Computed values

monoclinic Ba<sub>2</sub>TiO<sub>4</sub>, interstitial carbon (C<sub>i</sub>)
functional: r2SCAN, against HSE06's band edges
defect's donor level, below the conduction-band bottom: 2.44 eV
defect's acceptor level, above the valence-band top: 3.58 eV
defect's deepest level, from the nearer band edge: 2.68 eV